Computed values

We ran RPBE ΔSCF on r2SCAN+rVV10 geometries on an O atom (bonded to Mo, and to Cu of the surface) of intact adsorbed MoO2Cl2 on bare Cu(100) (coverage 0.99 per nm²) (remark: its lab check passed, but had no case like this; at best metastable, as a reacted form is lower) and found that its binding energy of the O 1s photoemission line (zero at the Fermi level, calibrated using one measured line) is 530.39 eV. When a surface O atom (bonded to Ga, and to Zr of the adsorbate; 0.6 Å below the adsorbate-free surface's top heavy atom) beside the adsorbed product of the step O-H* + O-Zr(NMe2)3* → (O)2Zr(NMe2)2* + HNMe2 (earlier: Zr(NMe2)4 binds at O-H and loses NMe2 as HNMe2) on amorphous InGaZnO₄ surface at a coverage of 6.9 OH per nm² (coverage 0.86 × 10¹⁴ cm⁻²) is calculated with PBEsol ΔSCF on r2SCAN+rVV10 geometries (remark: its lab check passed, but had no case like this; one small patch, and a learned potential made the glass; the surface is metastable, as it has a lower form; the product may have lower forms), the O 1s core-level binding energy (CLBE, from the surface's pre-adsorption vacuum level, aligned to one measured peak) is 534.43 eV and the O 1s BE shift from the substrate signal is -0.21 eV. When an O atom (bonded to H, and to Ta of the surface) of intact adsorbed OH on clean, distorted cubic TaN(100) surface (coverage 0.65 × 10¹⁴ cm⁻²) is calculated with r2SCAN ΔSCF on r2SCAN+rVV10 geometries (remark: its lab check passed, but had no case like this; the thin slab distorts; the surface is metastable, as it has a lower form; the slab is probably too thin, so it may be 0.4 eV off), the binding energy of the O 1s photoemission line (zero at the Fermi level, calibrated using one measured line) is 531.43 eV. We ran r2SCAN ΔSCF on r2SCAN+rVV10 geometries on an O atom (bonded to C, and to Hf of the surface; accepting an H bond from N) of intact adsorbed HCOOH on aminated monoclinic HfO2(001), with 3.8 bridging NH2 and 3.8 bridging OH per nm² (coverage 0.95 per nm²) (remark: its lab check passed, but had no case like this; the surface is metastable, as it has a lower form; at best metastable, as a reacted form is lower; less sure, as electrons probably drifted into a level that the hole pulls down) and found that its O 1s core-level binding energy (CLBE, from the surface's pre-adsorption vacuum level, aligned to one measured peak) is 537.77 eV, its O 1s BE shift from the substrate signal is 3.06 eV and its final-state contribution to the O 1s core-level shift relative to the substrate peak is 1.38 eV. We ran PBEsol ΔSCF on r2SCAN+rVV10 geometries on a surface O atom (bonded to 2 Ti, and to Si of the adsorbate; 0.2 Å above the adsorbate-free surface's top heavy atom) beside the adsorbed product of the step Si2Cl6 → SiCl3* + SiCl3* (SiCl3 = trichlorosilyl) on bare r-TiO₂(110) (rutile phase) (coverage 0.87 × 10¹⁴ cm⁻²) (remark: its lab check passed, but had no case like this; the product may have lower forms) and found that its O 1s core-level binding energy (CLBE, from the surface's pre-adsorption vacuum level, aligned to one measured peak) is 536.93 eV and its O 1s BE shift from the substrate signal is 0.81 eV. When a surface O atom (bonded to 2 H; accepting an H bond from O, donating an H bond to F; 0.2 Å below the adsorbate-free surface's top heavy atom) beside reacted HF (split into F (on Ga) and H2O (with OH from the slab, with no bond to the surface)) on hydroxylated β-Ga2O3(010), with 5.8 terminal OH and 5.8 bridging OH per nm² (coverage 0.73 per nm²) is calculated with PBEsol ΔSCF on r2SCAN+rVV10 geometries (remark: its lab check passed, but had no case like this; other products may be lower), the O 1s core-level binding energy (CLBE, from the surface's pre-adsorption vacuum level, aligned to one measured peak) is 538.88 eV and the O 1s BE shift from the substrate signal is 3.11 eV. We ran HSE06 ΔSCF on r2SCAN+rVV10 geometries on a surface O atom (bonded to Si, and to V of the adsorbate; 0.1 Å above the adsorbate-free surface's top heavy atom) beside the adsorbed product of the step O-H* + VOCl3 → O-VCl3(OH)* on hydroxylated α-cristobalite SiO₂(101) (single silanols, 4.9 OH/nm²) (coverage 0.61 × 10¹⁴ cm⁻²) (remark: its lab check passed, but had no case like this; the product may have lower forms) and found that its O 1s core-level binding energy (CLBE, from the surface's pre-adsorption vacuum level, aligned to one measured peak) is 537.64 eV and its O 1s BE shift from the substrate signal is -0.32 eV. When a surface O atom (bonded to 3 La, and to Mo of the adsorbate; 0.3 Å below the adsorbate-free surface's top heavy atom) beside intact adsorbed MoF6 on hydroxylated hexagonal La2O3(0001), with 10.0 OH per nm² (coverage 0.83 per nm²) is calculated with r2SCAN ΔSCF on r2SCAN+rVV10 geometries (remark: its lab check passed, but had no case like this; one of several forms of this termination; the surface is metastable, as it has a lower form; a bond of the surface opens; a little less sure, as it converged slowly), the O 1s core-level binding energy (CLBE, from the surface's pre-adsorption vacuum level, aligned to one measured peak) is 535.25 eV.